First-principles data

| formula | system | theory | remark | result |
|---|---|---|---|---|
| gas-phase reaction TeMe(SH) → TeMe + SH | - | ωB97M-V//PBE0-D3(BJ) in PySCF | not checked against measurements; spin-orbit coupling is treated only roughly | DH_298 (bond dissociation enthalpy) 214.4 kJ/mol |
| gas-phase reaction VCl3(OEt) → VCl3 + OEt | - | ωB97M(2)//PBE0-D3(BJ) | not checked against measurements | DH_298 (bond dissociation enthalpy) 346.5 kJ/mol |
| gas-phase reaction RhCl(cod) → RhCl + cod | cod: 1,5-cyclooctadiene | CCSD(T)//PBE0-D3(BJ) | not checked against measurements; spin-orbit coupling is treated only roughly | DH_298 (bond dissociation enthalpy) 364.0 kJ/mol |
| gas-phase reaction ZnCl2(NH2Me) → ZnCl2 + MeNH2 | - | ωB97M-V//PBE0-D3(BJ) | not checked against measurements | DH_298 (bond dissociation enthalpy) 94.1 kJ/mol; reaction Gibbs free energy at 298 K and 1 bar 58 kJ/mol; reaction Gibbs free energy at 500 K and 1 bar 31 kJ/mol; reaction Gibbs free energy at 700 K and 1 bar 5 kJ/mol |
| gas-phase reaction IrCl(PF3)2 → Ir(PF3)2 + Cl | - | r2SCAN-D4//PBE0-D3(BJ) | not checked against measurements | DH_298 (bond dissociation enthalpy) 442.7 kJ/mol |
| gas-phase reaction Si(allyl)Cl3 → SiCl3 + allyl | - | r2SCAN-D4//PBE0-D3(BJ) | not checked against measurements | DH_298 (bond dissociation enthalpy) 282.4 kJ/mol |
| gas-phase reaction BEt3 → BEt2 + Et | - | ωB97M-V//PBE0-D3(BJ) | not checked against measurements | DH_298 (bond dissociation enthalpy) 423.4 kJ/mol; reaction Gibbs free energy at 298 K and 1 bar 361 kJ/mol; reaction Gibbs free energy at 500 K and 1 bar 318 kJ/mol; reaction Gibbs free energy at 700 K and 1 bar 275 kJ/mol |
| the gas-phase reaction Cu(nacnac)(NMe3) → Cu(nacnac) + NMe3 | nacnac: N,N'-dimethyl-2,4-pentanediiminato | r2SCAN-D4//PBE0-D3(BJ) | this method missed its lab check | DH_298 (bond dissociation enthalpy) 81.4 kJ/mol |
| the gas-phase reaction AlMe2(SiH3) → AlMe(SiH3) + Me | - | ωB97M(2)//PBE0-D3(BJ) | not checked against measurements | DH_298 (bond dissociation enthalpy) 343.6 kJ/mol |
| gas-phase reaction Zn(acnac)2 → Zn(acnac) + acnac | acnac: 4-methylamino-3-penten-2-onato | PBE0-D3(BJ) | not checked against measurements | DH_298 (bond dissociation enthalpy) 395.3 kJ/mol; entropy of reaction, ΔS_rxn (T = 298 K, P = 1 bar) 213 J/(mol K) |
| gas-phase reaction FeCpH(CO)2 → FeCp(CO)2 + H | - | PBE0-D3(BJ) | not checked against measurements | DH_298 (bond dissociation enthalpy) 245.9 kJ/mol; entropy of reaction, ΔS_rxn (T = 298 K, P = 1 bar) 126 J/(mol K) |
| gas-phase reaction NbF4(OiPr) → NbF4 + OiPr | - | ωB97M-V//PBE0-D3(BJ) | not checked against measurements | DH_298 (bond dissociation enthalpy) 383.3 kJ/mol; reaction Gibbs free energy at 298 K and 1 bar 333 kJ/mol; reaction Gibbs free energy at 500 K and 1 bar 295 kJ/mol; reaction Gibbs free energy at 700 K and 1 bar 257 kJ/mol |
| gas-phase reaction Ga(NMe2)2(OH) → Ga(NMe2)2 + OH | - | CCSD(T)//PBE0-D3(BJ) | not checked against measurements | DH_298 (bond dissociation enthalpy) 442.6 kJ/mol |
| gas-phase reaction AlMeCl2(PH3) → AlMeCl2 + PH3 | - | PBE0-D3(BJ) | this method missed its lab check | DH_298 (bond dissociation enthalpy) 68.0 kJ/mol; entropy of reaction, ΔS_rxn (T = 298 K, P = 1 bar) 136 J/(mol K) |
| gas-phase reaction WF5I → WF5 + I | - | PBE0-D3(BJ) | - | DH_298 (bond dissociation enthalpy) 171.9 kJ/mol; entropy of reaction, ΔS_rxn (T = 298 K, P = 1 bar) 156 J/(mol K) |
| gas-phase reaction BeF2 → BeF + F | - | CCSD(T)//PBE0-D3(BJ) | not checked against measurements | DH_298 (bond dissociation enthalpy) 700.1 kJ/mol |